Computed values

compound & space group & case & functional & result \\
\hline
C$_{20}$H$_{14}$N$_2$ & P-1 & under 2 GPa & HSE06+D3 & calculated E$_g$^dir 2.888 eV; reciprocal of the direction-averaged inverse hole effective mass 2.504 m₀ \\
Zn4Si3GeO12 & P-1 & - & DSH & calculated E$_g$^dir 6.473 eV \\